Simulation summary

PBEsol run on Zn6S4TeSe [R3, rhombohedral], Al_{Zn} (next to 3 S and 1 Te), substituted fraction x = 1/12 finished: lattice constant a = 6.805 Å, lattice constant c = 19.22 Å, mean distance from the doped site to its 4 nearest neighbours = 2.386 Å, change in volume per atom = 1.535 %
PBE run on L1₁-ordered PtCu, (10-10) surface plane, slab thickness = 4.7 Å finished: surface energy = 1.7 J/m2
PBE run on RuNiSi4 [P4/mmm, tetragonal], neutral V_{Ni}, supercell size: 24 atoms finished: mean outward shift of the defect site's first shell of neighbours = -0.069 Å, largest shift of a host atom = 0.069 Å
PBEsol run on PtNiSi2 [Pmn21] finished: lattice constant a = 3.475 Å, lattice constant b = 5.359 Å, lattice constant c = 5.776 Å